First-principles data

Task: estimate the LDA result for rutile TiO2 with 2 Ti replaced by Al and 1 by Mo in a supercell of 8 formula units (lowest arrangement found, stress-free, space group Imm2, the ideal rutile cell's axes a ≤ b, single domain at 0 K and fixed strain) (remark: the same calculation in r2SCAN+rVV10 missed its lab check; functionals give different space groups; the cell is polar, so this may be a frozen ferroelectric's response; undoped rutile TiO2 comes out much too soft).
Answer: mean static relative permittivity 98.1, static dielectric constant ε_0 in the a direction 115, zero-frequency dielectric constant for E ∥ b 115 and static relative permittivity along the c axis 64.1